| Compound | Space group | Case | Method | Remark | Formation enthalpy [eV] |
|---|---|---|---|---|---|
| ordered Si0.5Ge2.5N4 | Pm | neutral V_Ge (site 1 of 5), relative to the pure elements, supercell of 28 atoms | PBE+D3 | doubtful: it includes the strain energy of another functional's geometry | 8.00 |